Simulation summary

We ran CCSD(T)//PBE0-D3(BJ) on the gas-phase reaction SiH3(CH2Ph) → SiH2 + toluene (remark: the same calculation in ωB97M-V missed its lab check) and found that its ΔH‡ (298 K), one step is 283.0 kJ/mol.
When an O atom (neighbours Zn at 2.00 Å (which has 4 O), Zn at 2.06 Å (4 O), In at 2.16 Å (6 O), In at 2.32 Å (5 O)) in amorphous oxide of In and Zn in the atomic ratio 1:1 (pristine, quenched model 2, 1 eV broadening, energies calibrated against the measured ZnO peak) is calculated with r²SCAN with half a core hole (remark: such values missed their lab check; a learned potential made the glass), the photon energy at which the O K-edge absorption cross section first reaches 0.25 Mb is 531.20 eV, the O K-edge XAS intensity-weighted average energy (IWAE, 528–548 eV) is 538.35 eV, the E$_{peak}$ (O K-edge XAS, peak 1 of 3) is 533.6 eV, the absorption peak position E$_{peak}$ at the O K edge (peak 2 of 3) is 536.4 eV and the energy position of peak 3 of 3 in the O K-edge absorption spectrum is 539.9 eV.
When an O dangling bond (backed by one Si) near the interface of SiO2 on Si0.75Ge0.25(001) strained to Si (5.3 Å into the amorphous SiO2 from interface 1, total charge 0, reaction: O-H + H′2 → O-H′ + HH′) is calculated with r²SCAN (remark: one path at one site in one model; the reactants have a lower arrangement; the products have a lower arrangement; only H's modes are counted; the same calculation in HSE06 missed its lab check), the change in forward barrier height due to zero-point energy, for hydrogen is -0.065 eV, the ZPE correction to the forward barrier (D) is -0.046 eV, the zero-point energy correction to the reverse barrier for hydrogen is -0.033 eV, the ZPVE correction to the reverse reaction barrier with D is -0.023 eV, the ZPE correction to ΔE$_{rxn}$ with ordinary hydrogen (protium) is -0.032 eV and the ΔE$_{ZPE}$ (reaction, D) is -0.023 eV.
When the third transition state in the aqueous cleavage of the Si-O bond of Si(OSi(OH)3)2(OH)-OSi(OH)3 (a cluster model of SiO2) by acid hydrolysis with H3O⁺ (3 further explicit waters, etchant at 1 mol/L, associative path; at this point: Si-O breaks and H transfer) is calculated with B3LYP-D4/C-PCM, the Si–O_LG distance (LG: leaving group) is 2.289 Å and the modulus of the imaginary frequency ω$_{i}$ is 118 1/cm.
When interstitial Au in monoclinic HfO2 in P21/c (net spin 1 μB at charge 0 and 0 μB at charge -1) is calculated with r²SCAN (remark: one charge is never the lowest (negative U)), the ΔQ in the one-dimensional configuration coordinate diagram (0/-1) is 10.05 amu^½ Å and the largest atomic displacement between the 0 and -1 charge states is 1.03 Å.
When the tetragonal (P42/nmc) phase of HfO$_{2}$ doped with Nd on 6.25% of cation sites, with 1.56% of the O sites vacant for charge compensation (on a (111) polar-phase template at +2% epitaxial strain, in its own energetically favored orientation, one Hf$_{30}$Nd$_{2}$O$_{63}$ quasirandom configuration) is calculated with r²SCAN+rVV10 (remark: the tetragonal cell is distorted, and is tetragonal only on average), the volume per cation is 34.09 Å^3 and the average biaxial film stress σ$_{f}$ (compressive negative) is 2.6 GPa.
When the (22-45) twin boundary in TaN of WC structure type is calculated with r²SCAN (remark: not checked against measurements; a lower structure may exist), the Griffith work of fracture to the crystal's plain, relaxed surfaces is 3.46 J m⁻².
We ran scalar-relativistic r²SCAN on a free pair of neutral magnesium and potassium atoms (ΔE = E$_{pair}$ − ΣE_atom, lowest electronic state identified) (remark: not checked against measurements) and found that its energy relative to the separated atoms at R = 0.4 Å is 1094.6 eV, its energy relative to the separated atoms at R = 0.45 Å is 801.2 eV, its energy relative to the separated atoms at R = 0.5 Å is 590.4 eV, its energy relative to the separated atoms at R = 0.6 Å is 340.7 eV, its energy relative to the separated atoms at R = 0.7 Å is 213.0 eV and its energy relative to the separated atoms at R = 0.8 Å is 143.0 eV.
When an F atom (bonded to Ti; one of 3 alike) of intact adsorbed TiF4 on a-Al$_{2}$O$_{3}$ with OH coverage of 7.2 nm⁻² (0.90 nm⁻² coverage) is calculated with r²SCAN ΔSCF on r²SCAN+rVV10 geometries (remark: its lab check passed, but had no case like this; one small patch, and a learned potential made the glass; the surface is metastable, as it has a lower form; partly dissociated, with a bond stretched by over 18%; a bond of the surface opens), the E$_{B}$(F 1s) (adsorbate-free surface E$_{vac}$ = 0, calibrated to one experimental line) is 689.23 eV.
We ran transition-state theory on optB88-vdW//r²SCAN+rVV10 on the reaction Hf(NMe2)4 → C8H23HfN4* + H* (by C-H scission; Hf(NMe2)4 = tetrakis(dimethylamido)hafnium) at a full inhibitor layer of methanesulfonic acid (bound by MeSO3H → CH3SO3* + ½ H2; 6.1 per nm²) on bare tungsten(110) (A = 1.48 nm², P = 10 Pa) (remark: not checked against measurements; an inhibitor lifts off the surface, over an unknown barrier; an unconfirmed saddle; includes a rearrangement of the surface; the inhibitors move aside, over an unknown barrier; with estimated vibrations) and found that its Arrhenius activation energy at 250 °C, relative to the adsorbed state is 1.00 eV, its log10 k$_{fwd}$ (k$_{fwd}$ in s⁻¹, adsorbed reactant) at 250 °C is -1.1 and its log10 of the reactive sticking probability at 250 °C is -12.1.
When an adlayer of atomic F on Cu(111) (0.9 nm² cell) is calculated with r²SCAN+rVV10//rev-vdW-DF2, the E$_{f}$ per adsorbate at 1.1 nm⁻² (average, referenced to F$_{2}$(g)) is -3.27 eV, the E$_{f}$ per adsorbate at 4.4 nm⁻² (average, referenced to F$_{2}$(g)) is -3.23 eV, the E$_{f}$ per adsorbate at 6.7 nm⁻² (average, referenced to F$_{2}$(g)) is -3.20 eV, the E$_{f}$ per adsorbate at 8.9 nm⁻² (average, referenced to F$_{2}$(g)) is -3.14 eV, the E$_{f}$ per adsorbate at 11.1 nm⁻² (average, referenced to F$_{2}$(g)) is -3.04 eV and the E$_{f}$ per adsorbate at 13.3 nm⁻² (average, referenced to F$_{2}$(g)) is -2.89 eV.
When a top Al atom (originally bonded to 5 F) carrying 2 I (the surface has 2 F fewer) on fivefold-coordinated site on the α-AlF$_{3}$ (01-12) surface (surface unit cell of 1.92 nm²) is calculated with r²SCAN+rVV10 (remark: a state may be metastable), the atomic charge of Al from Bader analysis is 2.57 e, the sum of the Bader charges of the ligands is -1.36 e, the displacement of the Al atom toward the vacuum is 0.19 Å, the smallest bond length linking the aluminum atom to the surface is 1.74 Å and the number of bonds anchoring the aluminum atom to the surface that remain is 4.